Computed values

1. CoPd2Se4 [C2/m]: DFT (r2SCAN) electric field gradient (EFG) V_zz at cobalt nuclei 1.03 ×10²¹ V/m², asymmetry parameter of the electric field gradient at Co 0.48, unsigned quadrupole coupling constant (QCC) of Co 10.5 MHz, highest ν_NQR(Co) 2.20 MHz
2. hexagonal C₂Hf₄InMg [P6̄m2]: DFT (r2SCAN) unscreened Drude plasma frequency ħω_p 4.03 eV, smallest eigenvalue of the unscreened plasma frequency tensor 1.65 eV, lowest bulk plasmon energy 15.33 eV, α_s (opaque sample) 47 %, visible light transmission (VLT) through a 10 nm film 32 %, energy width ΔE of the hyperbolic window 0.00 eV
3. monoclinic Cl₄CsHgLi [P2₁/m]: r²SCAN+rVV10 computed E_g 3.1 eV
4. triclinic C₁₆H₁₈CuO₁₀ [P1̄]: r²SCAN+rVV10 mean Cu Bader volume 11.4 Å3, mean H Bader volume 4.0 Å3, mean C Bader volume 9.5 Å3, mean O Bader volume 16.8 Å3
5. Ti6Sn2C [P-3m1]: DFT (r2SCAN) mean atoms-in-molecules (AIM) charge on Ti 0.92 e, mean atoms-in-molecules (AIM) charge on Sn -1.67 e, mean atoms-in-molecules (AIM) charge on C -2.16 e
6. Y8C3OS3 [R-3m]: DFT (r2SCAN) ε_1 at 633 nm 6.0, absorptive part ε_2 of the complex permittivity for 633 nm light 6.3
7. monoclinic CoCu₂Te₃ [C2/m]: DFT (r2SCAN) magnetic moment per atom 0.0 μ_B/atom
8. Fr5AgSb2 [R-3m]: r²SCAN+rVV10 electron effective mass m_n* (density of states) 0.15 mₑ, effective density of states at the conduction band edge at room temperature 1.5e+18 cm^-3, splitting between the lowest and second-lowest conduction bands 1.01 eV, hole effective mass m_p* 0.83 mₑ, density of states effective mass of holes 1.7 mₑ, N_V (300 K) 5.6e+19 cm^-3
9. monoclinic Ag₂K₂Se₄Te [C2/m]: r²SCAN+rVV10 reflectivity at 450 nm 46 %, reflectivity at 550 nm 45 %, reflectivity at 633 nm 42 %, reflectivity at 650 nm 41 %
10. monoclinic Ba₂MoNdO₆ [C2/m]: r²SCAN+U electron effective mass m_n* (density of states) 1.8 mₑ, effective density of states at the conduction band edge at room temperature 6.2e+19 cm^-3, splitting between the lowest CB and the next like-spin CB 0.18 eV, hole effective mass m_p* 4.8 mₑ, density of states effective mass of holes 9.4 mₑ, N_V (300 K) 7.3e+20 cm^-3
11. monoclinic MgO₄Te [P2₁/c]: DFT (r2SCAN) m_e* at 2° from the ab-plane normal 0.40 mₑ, electron effective mass along a direction 2° from [100] 0.44 mₑ, electron m* (∥ b) 0.57 mₑ
12. LiMnCl3 [R-3]: r²SCAN+U volume 21 Å³/atom